TaW2(100) (space group No. 12), film 9.6 angstroms in thickness by optPBE-vdW => work function 4.27 eV
In3NAsSb(010) (space group No. 8), film 4.1 angstroms in thickness by HSE => theoretical band gap 2.24 eV
Cs2LaAgI6 (space group P-3m1) by GGA-PBEsol => hole mass (harmonic mean over directions) 1.040 m_e
CaAgSb(010) (space group No. 62), film 4.6 angstroms in thickness by r²SCAN => electron affinity 3.27 eV
ordered AgZnIn0.5Ga0.5 (space group No. 6) by DFT-LDA => volume 16.5 Å³/atom
Ti3Nb2Ru5 (space group No. 123) by PET-OMat-S (machine-learned potential) => lowest optical phonon at the zone centre (negative if imaginary) 61.84 cm⁻¹
MgLa3Bi5 (space group No. 193), Pb_Bi (8-fold site), 1 out of 20 by vdW-DF2 => density of states within about 0.4 eV of the Fermi level 0.611 states/eV per atom
Li8Te3SeO16 (space group No. 3) by SOGGA => mean electronic relative permittivity 3.491, long-wavelength refractive index (mean over directions) 1.868